Calculated properties

Compound  Space group  Method  Result
Ca3In2N4  C2/c  r2SCAN shifted to the HSE06 gap  static index of refraction (electronic only) 2.46; optical dielectric constant 6.05; refractive index at 589 nm 2.75; optical birefringence (λ → ∞) 0.096; refractive-index anisotropy at 589 nm 0.134; photon energy at which the direct absorption coefficient reaches 1 μm⁻¹ 1.97 eV
CaLa2N4Th  I4/mmm, tetragonal  r2SCAN shifted to the HSE06 gap  static index of refraction (electronic only) 2.69; optical dielectric constant 7.23; refractive index at 589 nm 3.10; optical birefringence (λ → ∞) 0.028; refractive-index anisotropy at 589 nm 0.054; photon energy at which the direct absorption coefficient reaches 1 μm⁻¹ 1.72 eV
orthorhombic osmium hexafluoride  -  r2SCAN+rVV10 shifted to the HSE06 gap  static index of refraction (electronic only) 2.01; optical dielectric constant 4.04; refractive index at 589 nm 0.86; optical birefringence (λ → ∞) 0.263; refractive-index anisotropy at 589 nm 1.375; photon energy at which the direct absorption coefficient reaches 1 μm⁻¹ 1.66 eV
BiRhTi  F-43m, cubic  r2SCAN shifted to the HSE06 gap  static index of refraction (electronic only) 4.26; optical dielectric constant 18.1; refractive index at 589 nm 7.21; photon energy at which the direct absorption coefficient reaches 1 μm⁻¹ 2.06 eV; computed absorption onset relative to the band gap 0.78 eV; photon energy at which the direct absorption coefficient reaches 10 μm⁻¹ 2.10 eV
CaCsF6Rh  Imma, orthorhombic  r2SCAN shifted to the HSE06 gap  static index of refraction (electronic only) 1.55; optical dielectric constant 2.40; refractive index at 589 nm 1.57; optical birefringence (λ → ∞) 0.073; refractive-index anisotropy at 589 nm 0.104; Abbe number 29
H4Pr2S  R-3m, rhombohedral  r2SCAN shifted to the HSE06 gap  static index of refraction (electronic only) 2.55; optical dielectric constant 6.50; refractive index at 589 nm 2.84; optical birefringence (λ → ∞) 0.179; refractive-index anisotropy at 589 nm 0.377; photon energy at which the direct absorption coefficient reaches 1 μm⁻¹ 2.21 eV
Cl8LiNb3  Cmce, orthorhombic  r2SCAN shifted to the HSE06 gap  static index of refraction (electronic only) 2.53; optical dielectric constant 6.42; refractive index at 589 nm 1.99; optical birefringence (λ → ∞) 0.012; refractive-index anisotropy at 589 nm 0.064; photon energy at which the direct absorption coefficient reaches 1 μm⁻¹ 1.37 eV
CsS4TiY  P2_1/m, monoclinic  r2SCAN+rVV10 shifted to the HSE06 gap  static index of refraction (electronic only) 2.26; optical dielectric constant 5.11; refractive index at 589 nm 2.40; optical birefringence (λ → ∞) 0.103; refractive-index anisotropy at 589 nm 0.141; Abbe number 11